Computed values

When Si0.5Ge0.5(100)-(2×1), with one H on each dimer atom, after adsorbing 6.5 O per nm² (1.23 nm² cell) is calculated with r2SCAN+rVV10 (remark: a rebuilt layer, which a real surface needn't reach; one random arrangement of the alloy), the final-state mean Bader charge of surface germanium bonded to 1 added O is 0.52 e.